First-principles data

We ran r²SCAN on zinc metasilicate in Ibam (+2% strain applied along the [001] axis) and found that its ε_s is 5.4. We ran GGA-PBEsol on MgLa2ZrO6 in R-3 (+1.5% biaxial strain in (0001), no Poisson relaxation) (remark: doubtful) and found that its electron effective mass is 2.09 m₀. We ran HSE on a two-dimensional crystal of WMoS3Se (uniaxial ΔL/L_0 = +1% along the in-plane direction orthogonal to a shortest lattice vector) and found that its lowest q = 0 optical phonon frequency ν_opt (minus sign if imaginary) is 128.7 1/cm. When Zr4PdPtNi2Si4 in Pm is calculated with AM05, the electron effective mass is 0.88 m₀. When V5Te4 in I4/m (pressurized to 3 GPa) is calculated with BEEF-vdW (remark: doubtful), the calculated E_gap is 0.00 eV. We ran HSE on Ta8Mo in I4/mmm and found that its calculated E_gap is 0.00 eV. We ran rVV10 on C20H20AsF6O4S12 in P-1 (at 4 GPa) and found that its d_max from H to its first coordination shell is 1.098 Å and its change in cell volume is -13.80 %. We ran HSE06+D3(BJ) on HfNbMo2S8 in P-6m2 and found that its atomic volume is 17.9 Å³/atom. We ran r²SCAN on ScGaNb2O8 in P-1 (under biaxial strain of +1.5% in the (010) plane) and found that its E_strained − E_unstrained is 5.158 meV/atom and its average in-plane stress (σ_xx + σ_yy)/2 (tensile > 0) is 5.139 GPa. We ran PET-OMat-S (machine-learned potential) on Re3Ru in Imm2 (-1.2% strain applied along the [001] axis) and found that its E_strained − E_unstrained is 2.981 meV/atom and its uniaxial tensile stress (negative in compression) is -5.343 GPa. When Ta8Co2AlGa in P422 (-2% biaxial strain in the (001) plane) is calculated with GGA-PBEsol, the atomic volume is 15.6 Å³/atom. When MgMn2Hg2Te5 in Cm (ferromagnetic order) is calculated with BEEF-vdW (remark: doubtful: it includes the strain energy of another functional's geometry), the ΔH_f is -0.27 eV atom⁻¹. When Fe2CoPt2Ni in P4mm is calculated with HSE (remark: doubtful: the cell isn't fully relaxed), the density of electronic states g(E) within roughly 0.2 eV on either side of the Fermi level is 0.353 states/eV per atom, the near-E_F spin polarization is -41.83 % and the highest spin moment of any atom is 3.511 μ_B. When TlSbF8 in Amm2 is calculated with evGW0@r²SCAN, the calculated E_gap is 3.87 eV. When selenium disulfide in P63/mmc is calculated with DFT-LDA (remark: doubtful: the gap is so narrow that the bands may be crossed or inverted), the calculated lowest direct bandgap is 0.694 eV. When MnCo4Ge6 in I-42m is calculated with GGA-PBEsol (remark: without LO-TO splitting), the highest Γ-point phonon frequency is 351 1/cm.